Q: What does LAK give for HfTaW2O8 in P-1 (remark: doubtful: it includes the strain energy of another functional's geometry)?
A: The formation energy referenced to the C2/m phases of HfW3O8 and HfTa3O8 is -5.034 meV atom⁻¹.